Calculations on RuO₄ on the CH₃-modified RuAl(100) slab (aluminum termination, initial CH₃ surface density 2.8 per nm²) (periodic surface cell of 1.07 square nanometres) with optB88-vdW//rev-vdW-DF2 (remark: the same calculation in rev-vdW-DF2 missed its lab check on clean surfaces; the surface itself rearranges) yield a chemisorption or physisorption energy (negative if bound) of -8.21 eV and a ΔE_ads relative to the clean surface (positive = weaker adsorption) of 0.14 eV. With r2SCAN ΔSCF, we obtain for an O atom (neighbours Zn at 1.92 Å (which has 4 O), Zn at 2.08 Å (4 O), In at 2.14 Å (5 O), In at 2.15 Å (5 O); 3.33 Å from the defect) at an O vacancy (charge +2; the missing O was bonded to 3 In and 1 Zn; nearest metals Zn at 2.1 Å, In at 2.2 Å, In at 2.8 Å, In at 2.9 Å and Ga at 3.1 Å) in amorphous In-Ga-Zn oxide (In:Ga:Zn = 2:1:1) (remark: not checked against measurements; a learned potential made the glass; includes a lasting rearrangement of the glass; without the cell's charged background, about 0.2 eV higher per unit of positive charge) an O 1s core-level shift (CLS) from the mean O binding energy in the pristine film of 0.38 eV. Calculations on Al(N(CH3)2)2(CH3) adsorbed on Al-terminated Al3Ti(110) with rev-vdW-DF2 (remark: this method missed its lab check on binding energies) yield a harmonic Gibbs free energy of adsorption at 10 Pa and 200 °C of -0.97 eV, a harmonic Gibbs free energy of adsorption at 10 Pa and 300 °C of -0.63 eV and a harmonic Gibbs free energy of adsorption at 10 Pa and 400 °C of -0.30 eV. With r2SCAN-D4//ωB97X-D3(BJ), we obtain for the gas-phase dissociation FeI(CO)2 → Fe(CO)2 + I (remark: not checked against measurements) a BDE at 0 K of 3.18 eV. With rev-vdW-DF2//r2SCAN+rVV10, we obtain for SiH2(NMe2)2 adsorbed on bare Si(100), with buckled dimers (p(2×2)) (coverage 0.85 per nm², intact) (remark: the same calculation in r2SCAN+rVV10 missed its lab check; partly dissociated, with a bond stretched by over 18%) an E_slab+ads − E_slab − E_ads,free of -2.47 eV. With DFT (r2SCAN), we obtain for an O vacancy in amorphous In-Zn oxide (In:Zn = 5:1) (174-atom sample no. 1) (remark: a learned potential made the glass; not checked against measurements) an average relative energy across all O sites, each only locally relaxed, with the most stable configuration found as zero, charge +2 of 1.44 eV and an energy standard deviation over every O site, q = +2, local relaxation only of 0.64 eV. With r2SCAN+rVV10, we obtain for Ni on free-standing 1L h-BN with a V_B under +2% biaxial strain (tensile) (at the saddle point for penetration through the sheet) an atom-to-midplane distance of the sheet of 0.00 Å, an atoms-in-molecules (AIM) charge on Ni of 1.09 e, a site-projected moment of Ni (Hirshfeld scheme) of 0.75 μ_B, a total spin moment M_tot of 1 μ_B, a distance of closest approach between Ni and N atoms of 1.71 Å and an energy required to deform the sheet of 0.77 eV. Calculations on the N dopant at the O site of amorphous Ga-Zn-O with cation ratio Ga:Zn = 1:5 (O site with bonds to Zn (1.88, 1.90 Å) and Ga (1.98 Å) before defect formation, εF at the CBM, μ = ½E(N₂) and ½E(O₂)) with HISS (remark: a learned potential made the glass; not checked against measurements, and a related check on crystals missed; one site in one model; includes a lasting rearrangement of the glass) yield a charged-state formation energy (q = +1) of 5.60 eV and a charged-state formation energy (q = -1) of 3.81 eV. Calculations on gaseous WCl(NH2)⁻ (quartet, anion of: amidochlorotungsten) with ωB97X-D3(BJ) yield an E_ZPE of 0.673 eV, a lowest vibrational frequency in the harmonic approximation of 49 cm-1 and a highest ν_harm of 3605 cm-1. Calculations on interstitial C in 4H-SiC in P63mc (4H polytype, charge -1, Cs symmetry, local vibrational mode: the 2nd highest of 4) with HSE06 at r2SCAN's lattice yield a harmonic frequency ω of 1053 cm-1. With optB88-vdW//rev-vdW-DF2, we obtain for the reaction B2* → 2 B* on Si-terminated NiSi2(111) (remark: not checked against measurements) a reaction energy relative to isolated adsorbed species, without coadsorbate interactions of 1.03 eV. With a collision-limit estimate on PBE0-D3(BJ), we obtain for the gas-phase reaction WOBr4 → WOBr3 + Br (remark: not checked against measurements) a log10 of the upper limit to the high-pressure-limit rate constant (s⁻¹) at 200 °C of -5.2, a log10 of the upper limit to the high-pressure-limit rate constant (s⁻¹) at 300 °C of -1.2 and a log10 of the upper limit to the high-pressure-limit rate constant (s⁻¹) at 400 °C of 1.6. With r2SCAN + SOC, we obtain for cuprostibite (Cu₂Sb) (remark: not checked against measurements) a squared Drude plasma frequency (ħω_p)² along a of 45.8 eV² and a (ħω_p,c)² of 30.1 eV². With harmonic transition-state theory on optB88-vdW//rev-vdW-DF2, we obtain for the surface reaction NH₃* → NH₂* + H* on the (111) face of iridium at an initial methylcyclopentadienyl (MeCp) coverage of 1.9 nm⁻² (periodic surface cell of 1.61 square nanometres) (remark: the same calculation in rev-vdW-DF2 missed its lab check on clean surfaces' barriers; any barrier to entering the layer is left out) a log10(reaction probability per collision from the gas) at 300 °C, site blocking by the layer ignored of -4.0. With r2SCAN+rVV10 on rescaled rev-vdW-DF2 geometries, we obtain for O in place of one Ti atom 4.6 Å below the Si/Ti-terminated C54-TiSi2(131) surface (axes a < b < c, O relaxes off the site) (remark: the same calculation in rev-vdW-DF2 missed its lab check on pure metals) a substitution energy ΔE_sub (O reservoir: H₂O gas minus H₂, Ti reservoir: solid Ti) of 3.52 eV. Calculations on the gas-phase reaction HfCpCl3 + SiH(OSiH3)3 → Hf(Si(OSiH3)3)Cl3 + CpH (second reactant: a molecular model of a hydride; surface modeled: silica) with ωB97X-D3(BJ) yield an internuclear separation of the reacting Hf–C bond in the first reactant of 2.47 Å, a first-reactant Mayer bond order for the Hf–C bond that undergoes reaction of 1.82, a Hf partial charge in the first reactant (Hirshfeld scheme) of 0.56 e, a reacting H-Si bond distance in reactant 2 of 1.47 Å and a Mayer bond order of the reacting H-Si bond in the second reactant of 0.97. Calculations on gaseous Ta(O)Me (name: methyloxotantalum) with r2SCAN-D4//ωB97X-D3(BJ) (remark: not checked against measurements) yield a vertical ionization potential of 7.40 eV, an adiabatic ionization energy of 7.28 eV, an EA (vertical) of 1.06 eV and an EA_adiab of 1.15 eV. Calculations on the reaction Hacac → C5H7O2* + H* (by C-H scission; Hacac = acetylacetone (enol)) on clean Mo(110) (1.12 nm² periodic slab model) with optB88-vdW//r2SCAN+rVV10 (remark: r2SCAN+rVV10 missed its lab check on barriers) yield an activation energy Ea referenced to the adsorbed state of 0.23 eV and a saddle-point energy relative to the isolated reactants of -2.20 eV. With PBE0-D3(BJ)//ωB97X-D3(BJ), we obtain for the gas-phase dissociative electron attachment e⁻ + Hf(NH2)2(NMe2)2 → Hf(NH2)2(NMe2) + NMe2⁻ (remark: not checked against measurements) a reaction threshold energy from thermochemistry at 0 K of 3.48 eV. With r2SCAN+rVV10, we obtain for the reaction O-H* + MoO2Cl2 → O-MoO2Cl* + HCl at a full inhibitor layer of trimethoxy(phenyl)silane (bound by SiPh(OMe)3 + H* → SiC8H11O2* + CH4O; 2.1 per nm²) on amorphous SiO₂ with 4.1×10¹⁴ OH/cm² (1.45 nm² periodic slab model) (remark: not checked against measurements; one patch of a glass that a learned potential made; the slab has a lower form) a saddle-point energy relative to the isolated reactants of -0.23 eV, an activation energy Ea referenced to the adsorbed state of 0.50 eV, a ΔEr for forming the adsorbed products from the non-interacting reactants of -0.48 eV and a ΔEr for non-interacting reactants going to non-interacting products of -0.19 eV. With r2SCAN+rVV10, we obtain for butanethiol adsorbed on amorphous MoO₃ slab with a surface OH density of 4.1 per nm², modeling the native oxide on molybdenum (1.46 nm² periodic slab model) (remark: one patch of a glass that a learned potential made) a d_min(S_molecule–H_surface) of 2.07 Å and an adsorbate net charge from Bader analysis of 0.14 e. Calculations on the reaction [C5H14NSi]* + Zr(NMe2)4 → NMe2* + [C5H14NSi]Zr(NMe2)3* (Zr(NMe2)4 = tetrakis(dimethylamido)zirconium) at a full inhibitor layer of (dimethylamino)trimethylsilane (bound by SiMe3(NMe2) → SiC5H14N* + ½ H2; 2.0 per nm²) on clean W(110) (surface cell area 1.48 nm², p = 10 Pa) with transition-state theory on rev-vdW-DF2//r2SCAN+rVV10 (remark: not checked against measurements; the product can fall back, so it assumes a further step that takes 1 s; with estimated vibrations) yield a log10 of the net rate per site in s⁻¹ at 150 °C, ignoring competing reactions of -26.3, a log10 of the net rate per site in s⁻¹ at 250 °C, ignoring competing reactions of -23.0 and a log10 of the net rate per site in s⁻¹ at 350 °C, ignoring competing reactions of -22.3. Calculations on the gas-phase dissociative ionization e⁻ + PH2(OiPr) → PH2 + OiPr⁺ (rearranged) + 2 e⁻ with ωB97M-V//ωB97X-D3(BJ) (remark: not checked against measurements) yield a reaction threshold energy from thermochemistry at 0 K of 8.99 eV. Calculations on the gas-phase dissociative ionization e⁻ + SnOI2 → SnOI⁺ (rearranged) + I + 2 e⁻ with PBE0-D3(BJ)//ωB97X-D3(BJ) (remark: not checked against measurements) yield a reaction threshold energy from thermochemistry at 0 K of 9.49 eV. With DD-PBE0 on HSE06 geometries, we obtain for a vacancy of Ga next to a vacancy of N in wurtzite GaN in P63mc (charge +2, spin 1, about Cs symmetry, nucleus: Ga with 4 N at 1.89 to 1.98 Å, 3.29 Å from the atom with the most spin, mean of 2 alike) a CQ(⁶⁹Ga) of -20.0 MHz and a Voronoi spin population of the atom of -0.001 electrons. Calculations on a Sc_Zn center in rhombohedral GaInO₄Zn in R3m (ordered model, q = +1, n_def = 1×10²⁰ cm⁻³, without phonon-carrier scattering) with HSE06 (partly with r2SCAN force constants) + T-matrix and Boltzmann transport (remark: the same calculation in r2SCAN missed its lab check on dopants that give free carriers; the defect's scattering is probably a little low; the real, disordered material conducts heat much less well) yield an average phonon-defect scattering rate at 0.5 THz due to force-constant changes only of 0.0024 ns⁻¹, an average phonon-defect scattering rate at 1 THz due to force-constant changes only of 0.029 ns⁻¹, an average phonon-defect scattering rate at 1.5 THz due to force-constant changes only of 0.16 ns⁻¹, an average phonon-defect scattering rate at 2 THz due to force-constant changes only of 0.68 ns⁻¹, an average phonon-defect scattering rate at 3 THz due to force-constant changes only of 21 ns⁻¹ and an average phonon-defect scattering rate at 4 THz due to force-constant changes only of 9.5 ns⁻¹. With harmonic transition-state theory on r2SCAN+rVV10//rev-vdW-DF2, we obtain for the reaction AlI2* + CuI* → AlI3* + Cu* on Al-terminated θ-CuAl2(001) (remark: the same calculation in rev-vdW-DF2 missed its lab check on barriers; the surface itself rearranges; the saddle is only one stage's, and another may be higher; DFT didn't follow the whole path) a log10(k_rev/s⁻¹) at 300 °C, per site at unit coverages of 9.5. With ωB97M-V/SMD//B3LYP-D4, we obtain for Ge–O bond cleavage in Ge(GeH₃)₃–OH (germanium cluster model) by HF in aqueous solution (direct reaction in 1 M etchant without forming an adduct, 3 extra explicit solvent waters) (remark: this method missed its lab check) an electronic energy of the entrance-channel complex relative to the separated-reactant asymptote of -36.9 kJ/mol, an electronic energy of the transition state relative to the separated reactants (Ge-F forms, Ge-O breaks and 4 H transfers) of 15.8 kJ/mol and a relative electronic energy of the product complex (separated reactants set to zero) of -51.9 kJ/mol. Calculations on Ti-doped wurtzite Al₀.₇₅Sc₀.₂₅N with Ti on 12.5% of cation sites and charge-compensating vacancies on 4.17% of cation sites (unstressed single-domain crystal, disorder represented by a single Al₂₈Sc₁₂Ti₆N₄₈ quasirandom cell) with r2SCAN+rVV10 (remark: not checked against measurements) yield a piezoelectric stress constant e31 of -0.66 C m⁻², a piezoelectric stress constant e15 of -0.15 C m⁻² and an e31,f of -3.75 C m⁻². Calculations on an O atom (bonded to 1 Ga and 3 Zn; 3.21 Å from the defect) at interstitial H (charge -1; as H on metal; nearest metals Zn at 1.7 Å, Zn at 1.7 Å, Ga at 2.6 Å, Zn at 2.7 Å and Ga at 3.0 Å) in amorphous In-Ga-Zn-O (In:Ga:Zn = 1:3:6) with HSE06 on r2SCAN geometries (remark: such values missed their lab check; a learned potential made the glass; usually not the lowest form at this charge) yield a ¹⁷O quadrupolar coupling constant C_Q of 2.46 MHz. With PBEsol in Quantum ESPRESSO on r2SCAN+rVV10 geometries, we obtain for a wurtzite GaN(0001) film sandwiched between two Pd(111) electrodes under short-circuit boundary conditions (monodomain ferroelectric 8 cation layers thick, fcc Pd constrained to its in-plane lattice, abrupt interfaces) (remark: not checked against measurements) an electric field in the film perpendicular to the interfaces (positive in the polarisation direction) of -1.3 MV/cm. With hybrid DFT (HSE06), we obtain for a Cr_Hf center in monoclinic HfO₂ in P2₁/c (charge +2, spin 1, about C1 symmetry, nucleus: O with 1 Cr at 1.65 Å and 2 Hf at 2.30 to 2.81 Å, 1.65 Å from the atom with the most spin) (remark: a lower, rearranged state exists) a ¹⁷O A-tensor eigenvalue of smallest magnitude of -1.15 MHz, an intermediate-magnitude principal value of the ¹⁷O hyperfine tensor of -11.9 MHz, a largest-magnitude principal value of the ¹⁷O hyperfine tensor of 13.6 MHz and a core-polarization contribution to the ¹⁷O isotropic hyperfine coupling constant of -7.96 MHz.